Calculated properties

With ωB97M-V/SMD//B3LYP-D4, we obtain for the third transition state in the aqueous cleavage of the Si-O bond of Si(OSiH3)2F-OSiH3 (a cluster model of SiO2) by HF with HCl (3 further explicit waters, etchant at 1 mol/L, its parts already together, associative path; at this point: Si-O breaks) a Wiberg bond order (WBO) of the silicon–oxygen bond to the leaving group of 0.20, an IAO partial charge of the central Si of 2.01 e and an IAO partial charge of the leaving oxygen atom of -0.86 e. With PBEsol + Boltzmann transport with a constant relaxation time, we obtain for L12 Pd3Sn (at the r2SCAN equilibrium geometry) (remark: the same calculation in r2SCAN missed its lab check on Hall coefficients for a constant mean free path) an ordinary R_H (295 K, B → 0) of 51.2 ×10⁻¹⁰ m³/C. With DFT-HSE06, we obtain for the hydrogen–vacancy complex (H_i–V_Mg) in MgO [Fm-3m] (charge-state-specific ground-state geometry) (remark: the supercell may bias an open shell's anisotropy; not checked against measurements) a ΔE_f (q = +1, E_F = E_VBM) at a hydrostatic volume change ΔV/V_0 = -1.5% of 41 meV, a ΔE_f (q = +1, E_F = E_VBM) at a hydrostatic volume change ΔV/V_0 = +1.5% of -49 meV, a change in defect formation energy at -2% biaxial strain in the (001) plane, most favorable orientation, charge state +1, Fermi level at the VBM of 68 meV, a change in defect formation energy at +2% biaxial strain in the (001) plane, most favorable orientation, charge state +1, Fermi level at the VBM of -137 meV, a change in defect formation energy at -1% strain under uniaxial stress along [110] for charge state +1, most favorable orientation, Fermi level at the VBM of 30 meV and a change in defect formation energy at +1% strain under uniaxial stress along [110] for charge state +1, most favorable orientation, Fermi level at the VBM of -1 meV. Calculations on the dissociative attachment of a free electron to SiFClI (gas phase, products SiFCl⁻ and I) with r2SCAN-D4//ωB97X-D3(BJ) (remark: not checked against measurements) yield a reaction threshold energy from thermochemistry at 0 K of 0.68 eV. With PBE0-D3(BJ)//ωB97X-D3(BJ), we obtain for the gas-phase dissociative ionization e⁻ + AlMe(NH2)2 → Al(NH2)2 + CH3⁺ + 2 e⁻ (remark: not checked against measurements) a reaction threshold energy from thermochemistry at 0 K of 13.48 eV. Calculations on the gas-phase dissociation GaHMe2⁺ → GaMe2⁺ + H with ωB97M-V//ωB97X-D3(BJ) (remark: not checked against measurements) yield a dissociation energy (T = 0 K) of 0.39 eV. With DFT-HSE06, we obtain for interstitial silicon in ScAl7N8 [Cm] (chemically ordered alloy) (remark: this charge state isn't settled) a nearest-neighbor Si-N distance (charge state +2) of 1.72 Å, a nearest-neighbor Si-N distance (charge state -1) of 1.73 Å and a nearest-neighbor Si-N distance (charge state -2) of 1.81 Å. Calculations on a surface Si atom (bonded to 3 Si, and to Si of the adsorbate; 0.3 Å below the adsorbate-free surface's top heavy atom) beside reacted SiF4 (split into F3Si (on Si) and F (on Si)) on pristine p(2×2)-reconstructed Si(100) with buckled dimers (adsorbate coverage of 0.85 per nm²) with r2SCAN ΔSCF on r2SCAN+rVV10 geometries (remark: its lab check passed, but had no case like this; other products may be lower) yield an E_B(Si 2p3/2) (adsorbate-free surface E_vac = 0, calibrated to one experimental line) of 104.51 eV, a Si 2p3/2 CLS relative to the substrate component of 0.27 eV, a Si 2p3/2 core-level shift excluding final-state screening, relative to the same line of the substrate of 0.09 eV and a core-hole screening contribution to the Si 2p3/2 BE shift relative to the substrate signal of 0.18 eV. With DFT-r2SCAN, we obtain for an O atom (bonded to 2 In and 2 Ga; to 2 In and 1 Ga without the defect; 3.44 Å from the defect) at an O vacancy holding one H (charge -1; as H on metal; the missing O was bonded to 2 In and 1 Zn; nearest metals Ga at 1.1 Å, Zn at 1.8 Å, Zn at 2.0 Å, In at 3.3 Å and Zn at 3.4 Å) in amorphous InGaZnO_x (In/Ga/Zn molar ratio 3/1/1) (remark: such values missed their lab check; a learned potential made the glass; it may ionize in a larger cell; metals trap two of the electrons, and in HSE06 such forms are almost never as stable as charge +1) a C_Q(¹⁷O) of 2.43 MHz and an asymmetry η_Q of the quadrupole coupling tensor of 0.86. With RPBE, we obtain for Mg_Ru at the Σ3 (112)[1-10] STGB in CsCl-type RuAl (A = 0.87 nm² per solute) (remark: not checked against measurements) a Rice-Wang change in cleavage work per impurity atom (negative when embrittling), impurity at its minimum-energy site on either cleaved surface of -1.71 eV. Calculations on the reaction PFO* → PF* + O* on Mo(110) with rev-vdW-DF2 yield an O–P distance in the transition state, breaking bond of 1.97 Å, an abs(ν_imag) at the TS, rigid slab of 227 cm^-1, a net charge on the adsorbate at the saddle point (Bader partitioning) of -1.20 e and a zero-point energy contribution to the forward activation barrier of -0.04 eV. With r2SCAN with semicore states, we obtain for an In atom (bonded to 5 O at 2.07 to 2.20 Å) in amorphous InGaZnO_x (In/Ga/Zn molar ratio 4/2/3) (defect-free, melt-quenched sample 6) (remark: such values missed their lab check, which had only other elements; a learned potential made the glass) a C_Q(¹¹⁵In) of 273 MHz.